Computed values

Formula & Symmetry & Theory & Remark & Result \\
\hline
RbLiTe & P4/nmm & r2SCAN & - & G$_{VRH}$ 11.10 GPa; VRH Young's modulus 27.95 GPa; C$_{11}$ 37.72 GPa; C$_{12}$ 9.23 GPa; C$_{13}$ 12.68 GPa; C$_{33}$ 29.84 GPa \\
Mg$_{4}$NbRh$_{5}$ & P4/mmm & PET-OMAD-S (machine-learned potential) & - & G$_{VRH}$ 47.18 GPa; VRH Young's modulus 125.8 GPa; C$_{11}$ 148.1 GPa; C$_{12}$ 119.3 GPa; C$_{13}$ 104.1 GPa; C$_{33}$ 185.2 GPa \\
ordered Hg$_{0.5}$Zn$_{0.5}$Se & I$\bar{4}$2d & r2SCAN & - & G$_{VRH}$ 20.84 GPa; VRH Young's modulus 55.76 GPa; C$_{11}$ 74.88 GPa; C$_{12}$ 49.71 GPa; C$_{13}$ 48.96 GPa; C$_{33}$ 71.29 GPa \\
Fr$_{2}$MgF$_{4}$ & I4/mmm & PET-MAD-S 1.6 (machine-learned potential) & - & G$_{VRH}$ 9.13 GPa; VRH Young's modulus 22.29 GPa; C$_{11}$ 66.55 GPa; C$_{12}$ 27.84 GPa; C$_{13}$ 8.63 GPa; C$_{33}$ 2.56 GPa \\
BST 50/50 & R3m & SevenNet-l3i5 (machine-learned potential) & - & G$_{VRH}$ 39.64 GPa; VRH Young's modulus 105.8 GPa; C$_{11}$ 232.7 GPa; C$_{12}$ 74.19 GPa; C$_{13}$ 38.48 GPa; C$_{33}$ 198.8 GPa \\
BaFe$_{2}$Si$_{2}$ & I4/mmm & PET-OMat-S (machine-learned potential) & - & G$_{VRH}$ 45.63 GPa; VRH Young's modulus 111.7 GPa; C$_{11}$ 167.7 GPa; C$_{12}$ 47.17 GPa; C$_{13}$ 38.79 GPa; C$_{33}$ 72.82 GPa \\
RbNaCuAs & P2$_{1}$/m & PBEsol & - & G$_{VRH}$ 7.69 GPa; VRH Young's modulus 18.98 GPa; Poisson's ratio from the Hill-averaged bulk and shear moduli 0.235; longitudinal sound speed in the polycrystalline material 2.396 km s⁻¹; polycrystalline shear wave velocity 1.411 km s⁻¹; Debye temperature from elastic constants 156.0 K \\
ordered In$_{0.8}$Ga$_{0.2}$As & I$\bar{4}$ & PET-MAD-S 1.6 (machine-learned potential) & - & G$_{VRH}$ 27.96 GPa; VRH Young's modulus 71.99 GPa; C$_{11}$ 86.87 GPa; C$_{12}$ 37.18 GPa; C$_{13}$ 44.75 GPa; C$_{33}$ 80.53 GPa \\
yttrium selenide fluoride & P$\bar{6}$m2 & PBEsol & - & G$_{VRH}$ 50.36 GPa; VRH Young's modulus 129.4 GPa; C$_{11}$ 188.4 GPa; C$_{12}$ 99.65 GPa \\
Ti$_{2}$Ni$_{2}$GaBi & I$\bar{4}$2d & SevenNet-l3i5 (machine-learned potential) & - & G$_{VRH}$ 27.24 GPa; VRH Young's modulus 75.45 GPa; C$_{11}$ 163.8 GPa; C$_{12}$ 77.04 GPa; C$_{13}$ 82.62 GPa; C$_{33}$ 172.0 GPa \\
ordered BaTe$_{0.25}$Se$_{0.75}$ & Im$\bar{3}$m & PET-OMAD-S (machine-learned potential) & - & G$_{VRH}$ 19.66 GPa; VRH Young's modulus 50.55 GPa; maximum zone-centre phonon frequency ω$_{max}$ of the modelled cell 123.0 1/cm; Poisson's ratio from the Hill-averaged bulk and shear moduli 0.286; longitudinal sound speed in the polycrystalline material 3.321 km s⁻¹; polycrystalline shear wave velocity 1.819 km s⁻¹ \\
TaCo$_{2}$NiSi$_{5}$ & P3m1 & PET-OMat-S (machine-learned potential) & - & G$_{VRH}$ 73.23 GPa; VRH Young's modulus 190.5 GPa; C$_{11}$ 256.8 GPa; C$_{12}$ 103.0 GPa; C$_{13}$ 112.0 GPa; C$_{33}$ 268.1 GPa \\
CsK2CdF5 & Immm & PBEsol & - & G$_{VRH}$ 15.84 GPa; VRH Young's modulus 41.66 GPa; Poisson's ratio from the Hill-averaged bulk and shear moduli 0.315; longitudinal sound speed in the polycrystalline material 3.837 km s⁻¹; polycrystalline shear wave velocity 1.993 km s⁻¹; Debye temperature from elastic constants 247.3 K \\
ZrP$_{2}$O$_{6}$F$_{2}$ & P$\bar{3}$m1 & SevenNet-l3i5+D3(BJ) (machine-learned potential) & - & G$_{VRH}$ 26.50 GPa; VRH Young's modulus 63.31 GPa; C$_{11}$ 147.5 GPa; C$_{12}$ 50.92 GPa; C$_{13}$ 14.52 GPa; C$_{33}$ 16.71 GPa \\
Mg4Ga2BiSbN8 & Pm & PET-OMAD-S+D3(BJ) (machine-learned potential) & - & G$_{VRH}$ 62.23 GPa; VRH Young's modulus 161.3 GPa; maximum zone-centre phonon frequency ω$_{max}$ of the modelled cell 690.6 1/cm; mixing enthalpy with respect to Pmc21 Mg$_{2}$GaSbN$_{4}$ and Pmc21 Mg$_{2}$GaBiN$_{4}$ 0.110 meV per atom; Poisson's ratio from the Hill-averaged bulk and shear moduli 0.296; longitudinal sound speed in the polycrystalline material 6.289 km s⁻¹ \\
ZrNb7Ni & Imm2 & PET-OMat-S (machine-learned potential) & - & G$_{VRH}$ 27.73 GPa; VRH Young's modulus 78.67 GPa; maximum zone-centre phonon frequency ω$_{max}$ of the modelled cell 224.0 1/cm; mixing enthalpy with respect to I4/mmm Zr$_{8}$Ni and I4/mmm Nb$_{8}$Ni 33.72 meV per atom; Poisson's ratio from the Hill-averaged bulk and shear moduli 0.418; longitudinal sound speed in the polycrystalline material 4.900 km s⁻¹ \\
MnPd$_{3}$Au$_{2}$Ni$_{6}$ & Pmm2 & MACE-MPA-0 (machine-learned potential) & - & G$_{VRH}$ 35.09 GPa; VRH Young's modulus 97.99 GPa; maximum zone-centre phonon frequency ω$_{max}$ of the modelled cell 252.3 1/cm; mixing enthalpy with respect to Pmm2 MnPd$_{5}$Ni$_{6}$ and Pmm2 MnAu$_{5}$Ni$_{6}$ 3.930 meV per atom; Poisson's ratio from the Hill-averaged bulk and shear moduli 0.396; longitudinal sound speed in the polycrystalline material 4.238 km s⁻¹ \\
Ti$_{3}$Nb$_{3}$Ge$_{4}$ & Amm2 & PET-OMat-S (machine-learned potential) & - & G$_{VRH}$ 80.96 GPa; VRH Young's modulus 206.4 GPa; maximum zone-centre phonon frequency ω$_{max}$ of the modelled cell 301.3 1/cm; Poisson's ratio from the Hill-averaged bulk and shear moduli 0.275; longitudinal sound speed in the polycrystalline material 6.039 km s⁻¹; polycrystalline shear wave velocity 3.366 km s⁻¹ \\
BaSr$_{2}$S$_{3}$ & C2/c & PBEsol & - & G$_{VRH}$ 30.77 GPa; VRH Young's modulus 76.69 GPa; Poisson's ratio from the Hill-averaged bulk and shear moduli 0.246; longitudinal sound speed in the polycrystalline material 4.784 km s⁻¹; polycrystalline shear wave velocity 2.776 km s⁻¹; Debye temperature from elastic constants 300.9 K \\
V$_{11}$Pt & Immm & PET-OMAD-S (machine-learned potential) & - & G$_{VRH}$ 41.14 GPa; VRH Young's modulus 114.9 GPa; Poisson's ratio from the Hill-averaged bulk and shear moduli 0.396; longitudinal sound speed in the polycrystalline material 5.459 km s⁻¹; polycrystalline shear wave velocity 2.262 km s⁻¹; Debye temperature from elastic constants 324.1 K \\
AgZnCdGaTe$_{4}$ & Pm & r2SCAN & - & G$_{VRH}$ 15.87 GPa; VRH Young's modulus 42.35 GPa; maximum zone-centre phonon frequency ω$_{max}$ of the modelled cell 215.8 1/cm; mixing enthalpy with respect to Pm AgCd$_{2}$GaTe$_{4}$ and Pm AgZn$_{2}$GaTe$_{4}$ -2.293 meV per atom; Poisson's ratio from the Hill-averaged bulk and shear moduli 0.335; longitudinal sound speed in the polycrystalline material 3.337 km s⁻¹ \\
TaCrGaC & P-3m1 & PET-OMat-S (machine-learned potential) & - & G$_{VRH}$ 106.6 GPa; VRH Young's modulus 263.2 GPa; C$_{11}$ 288.7 GPa; C$_{12}$ 93.64 GPa; C$_{13}$ 109.6 GPa; C$_{33}$ 282.9 GPa \\
BaCo$_{2}$Ga$_{5}$ & Immm & PET-OMat-S (machine-learned potential) & - & G$_{VRH}$ 34.26 GPa; VRH Young's modulus 83.59 GPa; Poisson's ratio from the Hill-averaged bulk and shear moduli 0.220; longitudinal sound speed in the polycrystalline material 3.821 km s⁻¹; polycrystalline shear wave velocity 2.290 km s⁻¹; Debye temperature from elastic constants 281.8 K \\
Co$_{8}$Ni$_{2}$Pt & C2/m & PET-OMat-S (machine-learned potential) & - & G$_{VRH}$ 89.47 GPa; VRH Young's modulus 226.3 GPa; maximum zone-centre phonon frequency ω$_{max}$ of the modelled cell 250.4 1/cm; mixing enthalpy with respect to C2/m Co$_{8}$Ni$_{3}$ and C2/m Co$_{8}$Pt$_{3}$ 4.910 meV per atom; Poisson's ratio from the Hill-averaged bulk and shear moduli 0.265; longitudinal sound speed in the polycrystalline material 5.174 km s⁻¹ \\
Nb$_{4}$Co$_{4}$Ga$_{2}$SbAs & I$\bar{4}$ & MACE-MPA-0 (machine-learned potential) & - & G$_{VRH}$ 75.08 GPa; VRH Young's modulus 197.3 GPa; maximum zone-centre phonon frequency ω$_{max}$ of the modelled cell 250.0 1/cm; mixing enthalpy with respect to I$\bar{4}$2d Nb$_{2}$Co$_{2}$GaSb and I$\bar{4}$2d Nb$_{2}$Co$_{2}$GaAs 2.591 meV per atom; Poisson's ratio from the Hill-averaged bulk and shear moduli 0.314; longitudinal sound speed in the polycrystalline material 5.873 km s⁻¹ \\
HfTi2Mn8Zn & P3m1 & PET-OMat-S (machine-learned potential) & - & G$_{VRH}$ 60.48 GPa; VRH Young's modulus 162.4 GPa; C$_{11}$ 260.4 GPa; C$_{12}$ 146.7 GPa; C$_{13}$ 121.4 GPa; C$_{33}$ 250.7 GPa \\
zinc tin trioxide & R32 & PBEsol & - & G$_{VRH}$ 56.16 GPa; VRH Young's modulus 151.8 GPa; C$_{11}$ 273.6 GPa; C$_{12}$ 153.9 GPa \\
Co$_{4}$Ge$_{6}$SnSi & Cm & PET-OMat-S (machine-learned potential) & - & G$_{VRH}$ 52.71 GPa; VRH Young's modulus 138.2 GPa; maximum zone-centre phonon frequency ω$_{max}$ of the modelled cell 298.5 1/cm; mixing enthalpy with respect to Aem2 Co$_{2}$Ge$_{3}$Si and Aem2 Co$_{2}$Ge$_{3}$Sn 11.63 meV per atom; Poisson's ratio from the Hill-averaged bulk and shear moduli 0.311; longitudinal sound speed in the polycrystalline material 5.041 km s⁻¹ \\
Sc$_{4}$Co$_{2}$Cu & R$\bar{3}$m & MACE-MPA-0 (machine-learned potential) & - & G$_{VRH}$ 26.26 GPa; VRH Young's modulus 71.19 GPa; C$_{11}$ 119.1 GPa; C$_{12}$ 69.06 GPa; C$_{13}$ 68.57 GPa; C$_{33}$ 94.22 GPa \\
PdNi$_{4}$ & I4/mmm & PET-OMat-S (machine-learned potential) & - & G$_{VRH}$ 79.72 GPa; VRH Young's modulus 210.2 GPa; C$_{11}$ 311.7 GPa; C$_{12}$ 108.2 GPa; C$_{13}$ 165.4 GPa; C$_{33}$ 238.5 GPa \\
Ru2Co8In5Ga & I4/mmm & PET-OMat-S (machine-learned potential) & - & G$_{VRH}$ 49.89 GPa; VRH Young's modulus 133.6 GPa; maximum zone-centre phonon frequency ω$_{max}$ of the modelled cell 237.3 1/cm; mixing enthalpy with respect to P4/mmm RuCo$_{4}$Ga$_{3}$ and P4/mmm RuCo$_{4}$In$_{3}$ 19.90 meV per atom; Poisson's ratio from the Hill-averaged bulk and shear moduli 0.339; longitudinal sound speed in the polycrystalline material 4.635 km s⁻¹ \\
CaMg$_{5}$Ga$_{2}$ & Immm & SevenNet-0 (machine-learned potential) & doubtful: it relaxed to a cell whose proportions differ from the given one's by over 8% & G$_{VRH}$ 13.67 GPa; VRH Young's modulus 36.32 GPa; Poisson's ratio from the Hill-averaged bulk and shear moduli 0.329; longitudinal sound speed in the polycrystalline material 4.471 km s⁻¹; polycrystalline shear wave velocity 2.260 km s⁻¹; Debye temperature from elastic constants 263.9 K \\